DFT results

Calculations on LaAuIn (space group P-62m) with PBE yield an incompressibility of 70 GPa.

With PBEsol, we obtain for Ba2RuTaO6 (space group P4/mmm) an incompressibility of 183 GPa.

With PET-MAD-S 1.6 (machine-learned potential), we obtain for TaZrN2 (space group P-6m2) an incompressibility of 235 GPa.

With SevenNet-0 (machine-learned potential), we obtain for HfCoSi (space group F-43m) an incompressibility of 167 GPa.

Calculations on Cu (space group Fm-3m) with PET-OMat-S (machine-learned potential) yield an incompressibility of 145 GPa. In experiments on Cu (Fm-3m), the bulk modulus is 137 GPa (fcc).

With SevenNet-l3i5 (machine-learned potential), we obtain for ZnSc2PbO6 (space group P-6m2) an incompressibility of 144 GPa.

Calculations on Ir (iridium) with r2SCAN yield an incompressibility of 365 GPa. When it is measured, the bulk modulus is 370 GPa (polycrystal, 298 K).

Calculations on half-Heusler ScNiSb with r2SCAN yield an incompressibility of 113 GPa.

Calculations on HgZn3S4 (space group P3m1) with PBE yield an incompressibility of 63 GPa.

Calculations on Fe8CuNi3 (space group P-3m1) with EAM (force field) yield an incompressibility of 133 GPa.

Calculations on VPtSi (space group F-43m) with PBEsol yield an incompressibility of 188 GPa.

Calculations on CoNiAl2 (space group Fm-3m) with r2SCAN yield an incompressibility of 173 GPa.